Calculated properties

r2SCAN meta-GGA gives Mg5MnPt6 (space group Immm) a net magnetization of 0.4 μB per atom.
GAM gives KLiRhF6(11-20) (space group P312) (thickness t = 7.8 Å) a net magnetization of 0.1 μB per atom.
DFT (PBEsol) predicts that Mn2Cr3WB8 (space group C2) has a net magnetization of 0.2 μB per atom.
DFT (PBEsol) predicts that La3Mn2N5(100) (space group Immm) (thickness t = 7.2 Å) (remark: not the ground state) has a net magnetization of 0.4 μB per atom.
r2SCAN meta-GGA gives a (110) surface slab of EuIn4 (~9 Å thick, outermost In replaced by Sn) a net magnetization of 1.4 μB per atom.
r2SCAN meta-GGA predicts that Ir3Co4 (space group Imm2) (remark: not the ground state) has a net magnetization of 1.2 μB per atom.
DFT (PBEsol) predicts that HfZr5FeNi (space group Fmm2) has a net magnetization of 0.0 μB per atom.
r2SCAN-L gives Co5Pd2 (space group C2/m) a net magnetization of 1.3 μB per atom.
HSEsol predicts that a (001) surface slab of RaCrS2 (thickness t ≈ 9 Å (ordered-cell indices), Se substitution at the outermost S sites) has a net magnetization of 1.0 μB per atom.
r2SCAN meta-GGA gives CeNbO4 (space group C2/c) a net magnetization of 0.2 μB per atom.
PBEsol+SOC predicts that RuNi2Cu(11-20) (space group P-6m2) (thickness t = 3.8 Å) has a net magnetization of 0.3 μB per atom.
HSE06 hybrid DFT gives TbSeO3Cl(010) (space group Pnma) (thickness t = 7.0 Å) a net magnetization of 1.0 μB per atom.
r2SCAN meta-GGA predicts that Ta2CrS6 (space group C2/m) has a net magnetization of 0.3 μB per atom.
DFT (PBEsol) gives C1b NiMnSb(110) (thickness t = 10.3 Å) a net magnetization of 1.3 μB per atom.
DFT (PBEsol) gives the (010) surface of V2Rh3 (space group Immm) (5.4 Å film) (remark: doubtful: the cells may differ in a second way, such as a distortion that only some of them made, so their differences needn't come from the stated change) a net magnetization of 0.5 μB per atom.
r2SCAN meta-GGA predicts that the (10-11) surface of NiSnO3 (space group R-3) (8.6 Å film) has a net magnetization of 0.4 μB per atom.